Relaxed structures from a DFT study of these cases:
- an O vacancy with added H near the interface of orthorhombic Hf0.5Zr0.5O2(100) on amorphous SiO2
- an O vacancy near the interface of orthorhombic Hf0.5Zr0.5O2(100) on amorphous SiO2

They can include metastable forms and reference structures, such as a clean host or a free molecule. Learned potentials proposed many of the starting structures, and made any amorphous part.

A periodic cell (HHf25O173Si37Zr25, net moment 1 μB), relaxed in r2SCAN:
261
Lattice="11.3069 0 0 0.0483 11.343 0 0 0 25.8547" pbc="T T T"
O 11.185 10.264 0.043
O 2.875 5.994 0.148
O 6.71 1.077 0.204
O 4.954 7.642 0.216
O 7.273 8.84 0.234
O 9.296 1.902 0.318
O 0.357 6.78 0.286
O 4.851 4.105 0.418
O 2.449 10.907 0.368
Zr 2.417 1.849 0.953
Zr 9.11 4.134 0.972
Hf 1.096 4.977 0.952
Hf 3.558 9.274 1.019
Zr 11.292 8.594 1.188
Zr 4.641 5.838 1.298
Zr 6.828 10.682 1.283
Hf 5.9 2.787 1.395
Hf 8.228 7.4 1.386
Hf 10.464 0.615 1.45
O 8.796 10.752 1.742
O 4.239 1.601 1.784
O 10.918 3.7 1.843
O 6.6 6.193 1.849
O 1.868 8.448 1.859
O 2.028 3.422 2.441
O 5.3 10.098 2.397
O 0.937 1.102 2.471
O 7.689 3.33 2.458
O 8.898 5.623 2.587
O 4.165 7.924 2.647
O 9.898 7.939 2.55
O 3.195 5.599 2.662
O 11.04 10.241 2.693
O 6.474 1.032 2.766
O 0.695 6.157 2.925
O 7.473 8.703 2.943
O 5.284 4.052 3.016
O 9.791 1.625 3.124
O 3.002 10.742 3.056
Zr 4.584 0.523 3.631
Zr 0.263 2.868 3.631
Zr 2.427 7.353 3.62
Zr 7.064 5.135 3.664
Zr 9.268 9.715 3.725
Hf 7.948 1.83 4.035
Hf 3.426 4.103 4.032
Hf 10.31 6.323 4.021
Hf 5.646 8.614 3.962
Hf 1.252 10.903 3.999
O 3.496 2.014 4.469
O 10.336 4.262 4.519
O 5.822 6.555 4.462
O 1.241 8.811 4.496
O 8.091 11.116 4.526
O 5.069 10.361 5.04
O 0.512 1.308 5.061
O 7.297 3.581 5.077
O 2.755 5.844 5.129
O 9.576 8.115 5.055
O 1.679 3.585 5.24
O 8.474 5.854 5.224
O 6.189 1.319 5.35
O 3.946 8.112 5.263
O 10.719 10.407 5.288
O 4.684 4.28 5.724
O 0.184 6.545 5.723
O 6.967 8.832 5.667
O 2.472 11.108 5.738
O 9.173 2.037 5.772
Zr 2.315 1.834 6.307
Zr 9.117 4.109 6.31
Zr 4.583 6.376 6.292
Zr 0.081 8.66 6.288
Zr 6.862 10.915 6.301
Hf 10.38 0.662 6.635
Hf 8.131 7.458 6.597
Hf 3.656 9.71 6.627
Hf 5.87 2.906 6.675
Hf 1.374 5.169 6.67
O 6.442 6.257 7.108
O 1.938 8.575 7.127
O 4.141 1.768 7.198
O 10.961 4.002 7.175
O 8.697 10.86 7.163
O 9.9 7.991 7.648
O 0.843 1.169 7.657
O 7.641 3.463 7.733
O 3.158 5.694 7.707
O 5.409 10.271 7.674
O 2.005 3.433 7.944
O 8.795 5.725 7.851
O 4.292 8.015 7.875
O 11.052 10.261 7.862
O 6.527 1.204 7.983
O 7.522 8.597 8.326
O 9.779 1.776 8.441
O 5.255 3.99 8.43
O 0.766 6.308 8.353
O 3.061 10.84 8.402
Zr 6.964 5.255 8.926
Zr 2.516 7.484 8.895
Zr 9.214 9.793 8.911
Zr 4.752 0.677 8.988
Zr 0.191 2.931 8.975
Hf 10.222 6.475 9.191
Hf 1.22 10.898 9.193
Hf 5.717 8.752 9.302
Hf 7.944 1.954 9.357
Hf 3.438 4.088 9.354
O 5.719 6.652 9.689
O 1.222 8.838 9.66
O 10.322 4.405 9.819
O 8.184 11.286 9.896
O 3.516 2.009 9.995
O 0.594 1.278 10.22
O 9.629 8.209 10.246
O 2.756 5.877 10.268
O 5.163 10.502 10.281
O 7.329 3.742 10.423
O 8.436 6.025 10.418
O 10.7 10.459 10.415
O 6.186 1.505 10.641
O 1.613 3.613 10.617
O 3.91 8.252 10.556
O 0.031 6.609 11.025
O 7.042 8.982 10.954
O 4.678 4.335 11.061
O 9.194 2.236 11.157
O 2.261 10.908 11.169
Zr 9.08 4.321 11.51
Zr 4.495 6.453 11.459
Zr 0.162 8.729 11.465
Zr 2.2 1.647 11.572
Zr 6.801 11.007 11.678
Hf 10.147 0.523 11.768
Hf 1.276 5.334 11.852
Hf 8.276 7.612 11.854
Hf 5.945 3.084 12.108
O 6.427 6.43 12.171
O 1.86 8.279 12.298
Hf 3.39 9.565 12.312
O 10.918 4.054 12.504
O 8.55 11.169 12.548
O 0.335 1.607 12.803
O 3.048 5.879 12.845
O 9.925 8.262 12.904
O 3.549 1.073 12.962
O 8.822 5.865 13.017
O 11.056 10.394 13.014
O 5.206 10.434 13.094
O 6.162 1.307 13.158
O 2.023 3.381 13.206
O 7.499 3.854 13.219
O 4.658 7.806 13.19
O 7.332 8.35 13.549
Si 0.373 3.064 13.56
O 4.641 3.492 13.613
Si 6.146 7.301 13.583
Si 4.855 0.551 13.785
O 0.845 5.877 13.803
Si 7.835 5.196 14.142
Si 10.392 9.33 14.059
O 2.734 9.913 14.181
Si 2.328 6.164 14.339
Si 3.248 3.571 14.378
O 6.527 6.08 14.629
H 10.412 2.075 14.832
O 0.35 8.721 14.847
O 2.958 4.934 15.189
O 2.601 7.483 15.201
Si 1.925 8.958 15.186
O 9.257 9.656 15.17
O 4.787 0.693 15.413
O 2.885 2.388 15.435
O 8.7 4.942 15.483
O 0.267 0.158 15.971
Si 10.786 1.542 16.166
Si 4.099 1.847 16.352
O 9.457 7.347 16.393
O 5.056 3.167 16.525
Si 9.225 8.939 16.64
Si 9.392 5.77 16.707
O 1.847 9.543 16.718
O 9.355 1.263 16.856
O 0.345 2.618 17.019
O 10.807 5.051 17.022
Si 0.568 10.417 17.176
O 7.485 3.059 17.355
O 7.803 9.162 17.442
O 10.499 9.566 17.446
Si 6.018 3.592 17.749
O 3.65 1.409 17.855
Si 8.616 2.13 18.002
Si 11.064 3.78 18.004
O 6.087 5.171 18.13
O 8.631 5.559 18.101
O 0.886 11.308 18.497
O 9.744 3.087 18.678
Si 7.074 8.897 18.898
O 7.905 1.07 18.971
O 5.511 2.774 19.044
Si 7.333 5.798 18.997
O 0.716 4.244 19.208
O 5.455 9.019 19.168
Si 4.229 1.837 19.33
O 7.331 7.367 19.301
O 1.219 6.845 19.626
O 7.763 9.927 19.933
Si 0.302 10.919 19.959
O 10.047 11.214 19.969
Si 8.423 0.019 20.081
O 4.706 0.517 20.108
O 0.56 9.345 20.062
Si 1.149 5.361 20.284
O 3.263 2.621 20.388
O 7.455 5.021 20.4
O 3.074 8.624 20.369
Si 1.527 8.165 20.527
Si 4.675 8.737 20.588
O 2.628 5.069 20.843
O 0.918 0.414 21.151
O 5.063 4.323 21.21
O 5.213 7.403 21.34
Si 3.543 3.882 21.408
O 8.09 0.677 21.491
O 0.191 5.429 21.604
Si 4.66 0.133 21.689
Si 6.577 4.555 21.674
O 5.009 9.899 21.673
O 1.051 7.857 22.047
O 7.225 3.172 22.182
O 3.23 0.41 22.327
O 5.732 1.005 22.529
Si 7.236 1.591 22.474
Si 1.661 0.636 22.557
O 6.511 5.707 22.82
Si 0.455 6.531 22.785
Si 5.484 6.968 22.883
O 3.324 3.668 23.005
O 1.362 2.115 23.147
O 4.104 6.63 23.641
O 10.409 6.699 23.651
O 6.189 8.171 23.736
O 1.223 10.906 23.68
O 1.627 6.154 23.821
O 8.052 1.417 23.856
Si 2.477 2.842 24.122
Si 2.827 6.906 24.636
O 3.287 1.727 24.949
O 2.674 8.444 25.121
Si 5.893 8.663 25.233
Si 7.905 1.922 25.345
Si 10.199 6.43 25.255
Si 1.135 11.095 25.268
O 1.855 3.582 25.481
O 10.686 4.788 25.538
O 5.216 10.09 25.606
O 7.414 3.425 25.688
O 0.586 1.22 25.792
O 8.643 5.897 25.81
O 9.694 7.978 25.836

A periodic cell (HHf25O173Si37Zr25, charge -1), relaxed in r2SCAN:
261
Lattice="11.3069 0 0 0.0483 11.343 0 0 0 25.8547" pbc="T T T"
O 11.198 10.255 0.034
O 6.74 1.051 0.139
O 2.879 6.001 0.124
O 4.945 7.653 0.243
O 9.312 1.85 0.253
O 0.364 6.774 0.29
O 7.269 8.839 0.274
O 4.89 4.115 0.392
O 2.452 10.921 0.381
Zr 9.116 4.104 0.947
Zr 2.418 1.834 0.969
Hf 1.106 4.976 0.972
Hf 3.558 9.305 1.095
Zr 11.296 8.588 1.195
Zr 4.638 5.833 1.296
Zr 6.837 10.697 1.293
Hf 10.464 0.598 1.445
Hf 5.913 2.767 1.351
Hf 8.232 7.381 1.404
O 8.801 10.728 1.743
O 4.254 1.586 1.78
O 10.92 3.671 1.826
O 6.594 6.183 1.85
O 1.864 8.43 1.879
O 7.684 3.308 2.419
O 2.023 3.394 2.45
O 5.322 10.071 2.421
O 0.935 1.075 2.472
O 3.174 5.569 2.638
O 8.893 5.596 2.585
O 9.911 7.914 2.56
O 6.481 1.016 2.74
O 4.157 7.902 2.678
O 11.036 10.223 2.694
O 0.686 6.118 2.927
O 5.279 4.027 2.994
O 7.487 8.652 2.978
O 3.009 10.709 3.031
O 9.779 1.611 3.105
Zr 4.599 0.501 3.642
Zr 0.255 2.842 3.635
Zr 2.42 7.321 3.643
Zr 7.056 5.107 3.66
Zr 9.269 9.682 3.744
Hf 7.945 1.802 4.035
Hf 3.425 4.071 4.026
Hf 10.299 6.29 4.033
Hf 5.653 8.58 3.987
Hf 1.254 10.872 4.004
O 3.486 1.98 4.457
O 10.324 4.228 4.518
O 5.816 6.515 4.468
O 1.242 8.784 4.504
O 8.079 11.087 4.522
O 5.057 10.329 5.047
O 0.499 1.275 5.052
O 7.288 3.546 5.062
O 2.753 5.803 5.121
O 9.567 8.08 5.069
O 1.671 3.551 5.236
O 8.468 5.817 5.234
O 6.171 1.286 5.334
O 3.942 8.072 5.283
O 10.717 10.371 5.29
O 4.676 4.239 5.72
O 0.188 6.513 5.721
O 6.958 8.796 5.687
O 2.468 11.072 5.731
O 9.161 1.998 5.763
Zr 2.294 1.8 6.315
Zr 9.097 4.071 6.327
Zr 4.566 6.336 6.312
Zr 0.072 8.625 6.311
Zr 6.839 10.883 6.32
Hf 8.121 7.415 6.624
Hf 10.362 0.62 6.65
Hf 5.844 2.865 6.685
Hf 1.358 5.126 6.681
Hf 3.635 9.668 6.651
O 6.425 6.217 7.119
O 1.921 8.529 7.144
O 4.124 1.722 7.192
O 10.939 3.971 7.177
O 8.681 10.803 7.165
O 0.826 1.127 7.646
O 7.611 3.424 7.734
O 3.135 5.653 7.703
O 9.894 7.94 7.663
O 5.391 10.221 7.679
O 1.987 3.39 7.937
O 8.776 5.68 7.874
O 4.266 7.967 7.894
O 11.044 10.217 7.869
O 6.502 1.153 7.978
O 7.502 8.541 8.343
O 9.747 1.736 8.416
O 5.222 3.944 8.438
O 0.742 6.25 8.367
O 3.042 10.801 8.405
Zr 2.498 7.412 8.935
Zr 9.211 9.727 8.918
Zr 4.716 0.652 9.014
Zr 0.177 2.871 8.983
Zr 6.928 5.218 8.952
Hf 10.216 6.395 9.239
Hf 1.217 10.844 9.241
Hf 5.687 8.695 9.32
Hf 7.916 1.913 9.365
Hf 3.408 4.034 9.39
O 5.675 6.598 9.709
O 1.205 8.763 9.689
O 10.278 4.332 9.853
O 8.206 11.248 9.912
O 3.479 1.977 10.001
O 0.568 1.224 10.195
O 2.727 5.81 10.287
O 9.604 8.132 10.258
O 5.135 10.455 10.276
O 7.285 3.702 10.446
O 8.393 5.971 10.437
O 10.683 10.368 10.406
O 6.156 1.456 10.637
O 1.529 3.554 10.596
O 3.875 8.207 10.589
O 7.001 8.931 10.956
O 9.152 2.182 11.105
O 4.634 4.285 11.092
O 11.308 6.476 11.096
O 2.246 10.877 11.185
Zr 9.033 4.269 11.533
Zr 4.415 6.406 11.506
Zr 0.131 8.632 11.49
Hf 10.043 0.433 11.719
Zr 2.131 1.684 11.65
Zr 6.74 10.958 11.683
Hf 8.227 7.564 11.866
Hf 1.182 5.128 12.037
Hf 5.917 3.058 12.155
O 6.366 6.381 12.192
O 1.817 8.285 12.36
Hf 3.329 9.565 12.357
O 8.488 11.024 12.537
O 0.315 1.439 12.709
O 10.78 3.913 12.709
O 2.929 5.907 12.876
O 9.88 8.192 12.924
O 3.546 1.039 12.972
O 8.781 5.835 13.021
O 11.002 10.328 12.972
O 2.088 3.353 13.114
O 5.179 10.397 13.127
O 6.156 1.265 13.161
O 4.607 7.751 13.25
O 7.478 3.83 13.267
H 9.489 2.022 13.621
Si 6.101 7.251 13.607
O 7.286 8.3 13.557
Si 10.898 2.564 13.655
O 4.675 3.5 13.664
Si 4.843 0.528 13.806
O 0.755 5.859 13.907
Si 10.322 9.309 14.036
Si 7.826 5.18 14.178
O 2.685 9.909 14.234
Si 3.2 3.564 14.309
Si 2.246 6.168 14.405
O 6.51 6.046 14.664
O 0.266 8.76 14.889
O 9.167 9.683 15.108
O 2.938 4.923 15.176
Si 1.838 8.991 15.244
O 2.486 7.495 15.284
O 4.81 0.699 15.435
O 2.934 2.405 15.431
O 8.733 5.019 15.515
O 0.367 0.403 15.929
Si 11.2 1.96 15.905
Si 4.144 1.89 16.353
O 9.624 1.897 16.364
O 9.456 7.448 16.463
O 5.157 3.159 16.576
Si 9.166 9.045 16.607
Si 9.428 5.859 16.733
O 1.72 9.662 16.747
O 0.685 2.869 16.999
O 10.879 5.204 17.032
Si 0.48 10.64 17.131
O 7.589 3.082 17.441
O 7.731 9.239 17.388
O 10.383 9.817 17.374
Si 8.906 2.241 17.766
Si 6.111 3.568 17.812
O 3.668 1.475 17.865
Si 11.251 3.93 17.976
O 8.683 5.599 18.133
O 6.145 5.149 18.21
O 0.645 0.173 18.493
O 8.491 0.896 18.552
O 9.96 3.151 18.607
Si 7.075 8.976 18.87
Si 7.385 5.855 19.025
O 5.611 2.71 19.093
O 0.859 4.378 19.213
O 5.467 9.079 19.192
Si 4.255 1.864 19.343
O 7.356 7.441 19.257
O 1.383 6.933 19.658
O 0.722 9.434 19.912
O 7.78 10.053 19.852
Si 8.552 0.096 19.951
Si 0.348 10.988 19.985
O 4.636 0.507 20.111
Si 1.258 5.46 20.321
O 3.337 2.692 20.415
O 10.108 11.115 20.352
O 7.525 5.154 20.47
Si 1.596 8.269 20.548
O 3.145 8.734 20.524
Si 4.752 8.814 20.644
O 2.701 5.134 20.945
O 1.093 0.449 21.123
O 7.977 1.038 21.113
O 5.141 4.38 21.235
O 5.287 7.464 21.366
Si 3.625 3.932 21.455
O 0.231 5.539 21.585
Si 4.716 0.182 21.701
Si 6.639 4.667 21.728
O 5.164 9.97 21.709
O 0.97 8 22.027
O 7.3 3.318 22.293
O 3.317 0.401 22.426
Si 7.278 1.716 22.374
O 5.775 1.134 22.464
Si 1.743 0.655 22.575
Si 0.448 6.64 22.774
O 6.539 5.795 22.888
Si 5.504 7.044 22.919
O 3.413 3.69 23.05
O 1.442 2.139 23.152
O 4.112 6.706 23.646
O 8.094 1.379 23.741
O 10.405 6.729 23.657
O 1.241 10.93 23.675
O 1.638 6.272 23.785
O 6.194 8.247 23.775
Si 2.542 2.86 24.149
Si 2.835 6.966 24.65
O 3.336 1.739 24.981
O 2.674 8.489 25.162
Si 7.935 1.882 25.254
Si 10.205 6.426 25.261
Si 5.883 8.685 25.282
Si 1.146 11.094 25.268
O 1.883 3.586 25.497
O 10.701 4.786 25.529
O 7.45 3.387 25.618
O 5.21 10.11 25.658
O 0.597 1.219 25.789
O 8.651 5.882 25.813
O 9.693 7.968 25.851

A periodic cell (HHf25O173Si37Zr25, net moment 1 μB), relaxed in r2SCAN:
261
Lattice="11.3069 0 0 0.0483 11.343 0 0 0 25.8547" pbc="T T T"
O 11.166 10.268 0.023
O 6.718 1.063 0.125
O 2.857 6.001 0.133
O 9.292 1.866 0.249
O 4.924 7.655 0.226
O 0.335 6.771 0.282
O 7.25 8.839 0.254
O 4.872 4.122 0.38
O 2.428 10.916 0.356
Zr 2.403 1.838 0.948
Zr 9.098 4.108 0.922
Hf 1.078 4.97 0.934
Hf 3.538 9.296 1.048
Zr 11.281 8.595 1.167
Hf 5.899 2.775 1.33
Zr 4.624 5.837 1.283
Zr 6.817 10.7 1.255
Hf 10.447 0.608 1.419
Hf 8.221 7.389 1.38
O 8.78 10.738 1.725
O 4.24 1.595 1.759
O 10.903 3.678 1.807
O 6.58 6.195 1.836
O 1.846 8.438 1.867
O 0.919 1.086 2.441
O 7.669 3.321 2.402
O 2.008 3.41 2.447
O 5.307 10.082 2.388
O 9.899 7.924 2.537
O 8.884 5.606 2.569
O 6.469 1.026 2.724
O 3.186 5.582 2.654
O 4.142 7.917 2.656
O 11.022 10.231 2.671
O 0.684 6.126 2.919
O 5.269 4.031 2.987
O 7.475 8.661 2.958
O 2.995 10.726 3.006
O 9.767 1.625 3.088
Zr 4.58 0.512 3.603
Zr 0.244 2.855 3.608
Zr 7.043 5.122 3.634
Zr 2.408 7.323 3.617
Zr 9.25 9.698 3.708
Hf 5.64 8.593 3.948
Hf 7.932 1.821 4.003
Hf 3.416 4.082 4.024
Hf 10.293 6.304 4.006
Hf 1.24 10.882 3.962
O 3.48 1.991 4.438
O 10.324 4.247 4.502
O 5.808 6.534 4.456
O 1.234 8.793 4.491
O 8.076 11.111 4.504
O 0.489 1.28 4.998
O 7.279 3.566 5.047
O 9.564 8.096 5.044
O 5.048 10.342 5.012
O 2.733 5.816 5.132
O 8.455 5.841 5.211
O 6.162 1.308 5.328
O 1.677 3.55 5.273
O 3.937 8.082 5.264
O 10.701 10.385 5.258
O 9.151 2.036 5.737
O 4.679 4.268 5.712
O 0.167 6.518 5.725
O 6.953 8.826 5.66
O 2.467 11.088 5.701
Zr 2.291 1.787 6.284
Zr 9.094 4.103 6.294
Zr 4.569 6.353 6.286
Zr 0.064 8.636 6.27
Zr 6.827 10.899 6.282
Hf 10.347 0.648 6.579
Hf 8.116 7.447 6.587
Hf 3.644 9.678 6.606
Hf 5.857 2.89 6.657
Hf 1.342 5.134 6.692
O 6.426 6.266 7.106
O 1.915 8.579 7.135
O 8.653 10.864 7.147
O 4.105 1.796 7.186
O 10.93 3.967 7.158
O 0.798 1.155 7.558
O 9.873 7.992 7.644
O 5.383 10.257 7.648
O 7.614 3.464 7.719
O 3.138 5.682 7.719
O 8.781 5.727 7.844
O 11.005 10.246 7.808
O 4.258 8.001 7.884
O 6.489 1.208 7.995
O 1.928 3.467 8.104
O 7.491 8.593 8.325
O 9.732 1.759 8.409
O 5.244 4.032 8.408
O 0.74 6.284 8.354
O 3.046 10.831 8.367
Zr 6.963 5.267 8.925
Zr 2.492 7.429 8.91
Zr 9.175 9.804 8.888
Zr 4.686 0.674 8.979
Zr 0.09 2.887 8.981
Hf 1.19 10.802 9.105
Hf 10.206 6.5 9.195
Hf 5.686 8.729 9.304
Hf 7.896 1.966 9.364
Hf 3.497 4.112 9.356
O 1.114 8.734 9.592
O 5.679 6.626 9.698
O 10.28 4.42 9.8
O 8.209 11.314 9.948
O 0.688 1.203 10.045
O 3.581 2.14 9.957
O 9.588 8.266 10.253
O 5.139 10.491 10.254
O 7.314 3.746 10.42
O 2.693 5.824 10.355
O 8.406 6.056 10.414
O 10.669 10.484 10.356
O 3.877 8.201 10.583
O 6.181 1.502 10.676
O 1.379 3.47 11.02
O 11.206 6.661 11.038
O 7.005 8.977 10.953
O 9.242 2.277 11.119
O 4.696 4.349 11.094
O 2.027 10.505 11.249
Zr 2.318 1.288 11.391
Zr 0.149 8.806 11.432
Zr 9.058 4.365 11.507
Zr 4.48 6.409 11.505
Hf 10.021 0.486 11.723
Zr 6.736 10.986 11.685
Hf 8.273 7.635 11.858
Hf 1.254 5.781 12.139
Hf 5.904 3.063 12.174
O 6.41 6.463 12.177
O 1.794 7.957 12.258
Hf 3.338 9.398 12.408
Si 0.667 3.108 12.496
O 0.283 1.567 12.579
O 10.865 4.256 12.583
O 8.472 11.163 12.588
O 9.949 8.249 12.897
O 3.48 0.912 12.979
O 8.776 5.889 13.024
O 11.015 10.393 13.001
O 3.153 5.878 13.067
O 5.157 10.361 13.089
O 6.087 1.257 13.181
O 7.458 3.867 13.246
O 4.651 7.817 13.232
O 1.882 3.523 13.466
O 4.545 3.41 13.626
Si 6.148 7.319 13.598
O 7.328 8.372 13.553
Si 4.805 0.467 13.814
O 0.922 6.052 14.068
Si 10.385 9.319 14.063
Si 7.823 5.206 14.171
O 2.654 9.789 14.22
Si 3.183 3.547 14.466
O 6.511 6.096 14.642
Si 2.446 6.164 14.584
H 11.218 2.422 14.693
O 0.323 8.714 14.891
O 9.223 9.638 15.14
Si 1.872 8.931 15.334
O 4.76 0.599 15.442
O 3.046 4.894 15.376
O 2.65 7.502 15.449
O 2.909 2.327 15.498
O 8.695 4.985 15.509
O 0.326 0.261 15.956
Si 11.135 1.801 15.995
O 9.558 1.746 16.4
Si 4.129 1.783 16.395
O 9.471 7.37 16.455
O 5.138 3.06 16.575
Si 9.179 8.962 16.628
Si 9.419 5.781 16.738
O 1.743 9.608 16.817
O 10.848 5.073 17.018
O 0.627 2.712 17.086
Si 0.467 10.547 17.192
O 7.557 3.005 17.43
O 7.737 9.164 17.392
O 10.395 9.692 17.432
Si 8.847 2.142 17.792
Si 6.087 3.499 17.811
O 3.667 1.369 17.902
Si 11.196 3.821 18.007
O 8.67 5.534 18.135
O 6.128 5.083 18.186
O 0.608 0.123 18.519
O 8.415 0.808 18.583
O 9.892 3.06 18.633
Si 7.068 8.905 18.874
Si 7.362 5.782 19.017
O 5.587 2.661 19.1
O 0.791 4.315 19.234
O 7.32 7.365 19.247
O 5.462 9.041 19.189
Si 4.245 1.802 19.374
O 1.325 6.887 19.645
O 0.694 9.397 19.94
O 7.79 9.948 19.877
Si 8.515 0.016 19.983
Si 0.316 10.949 20.015
O 4.649 0.465 20.156
Si 1.209 5.415 20.316
O 3.311 2.64 20.42
O 10.08 11.086 20.389
O 7.502 5.082 20.461
Si 1.579 8.219 20.536
O 3.129 8.672 20.476
Si 4.732 8.762 20.632
O 2.663 5.094 20.918
O 1.078 0.434 21.119
O 7.914 0.951 21.134
O 5.106 4.356 21.204
Si 3.595 3.902 21.435
O 5.264 7.411 21.353
O 0.201 5.499 21.594
Si 4.697 0.12 21.742
Si 6.602 4.614 21.716
O 5.118 9.902 21.725
O 0.991 7.95 22.029
O 7.237 3.254 22.285
O 3.291 0.356 22.444
Si 7.241 1.655 22.391
O 5.753 1.049 22.537
Si 1.721 0.637 22.57
Si 0.435 6.606 22.77
O 6.508 5.74 22.88
Si 5.486 6.999 22.907
O 3.397 3.68 23.037
O 1.428 2.124 23.142
O 4.09 6.682 23.643
O 10.388 6.729 23.642
O 8.099 1.359 23.743
O 1.198 10.916 23.663
O 1.612 6.227 23.799
O 6.189 8.199 23.759
Si 2.526 2.852 24.13
Si 2.812 6.944 24.639
O 3.321 1.738 24.972
O 2.643 8.472 25.144
Si 7.919 1.888 25.24
Si 10.182 6.43 25.239
Si 1.118 11.097 25.25
Si 5.87 8.673 25.251
O 1.866 3.582 25.479
O 10.677 4.784 25.503
O 7.432 3.393 25.6
O 5.196 10.102 25.615
O 0.578 1.226 25.769
O 8.632 5.888 25.797
O 9.674 7.976 25.828
